First-principles data

hexagonal Al2 Rh1 Ti1 (P-6m2) was studied in r2SCAN, where its elastic tensor component C13 equals 108.2 GPa, its elastic tensor component C33 equals 265.5 GPa, its elastic tensor component C44 equals 103.2 GPa, its isotropically averaged Drude plasma energy equals 4.722 eV, its bare in-plane plasma frequency ω_p,ab equals 5.217 eV and its Drude ħω_p (c-axis component) equals 3.529 eV. tetragonal B1 Ga1 P2 (P-4m2) was studied in PET-OMAD-S (machine-learned potential), where its G_H equals 67.90 GPa, its E_VRH equals 170.1 GPa, its elastic tensor component C11 equals 214.4 GPa, its elastic tensor component C12 equals 47.11 GPa, its elastic tensor component C13 equals 76.40 GPa and its elastic tensor component C33 equals 201.9 GPa.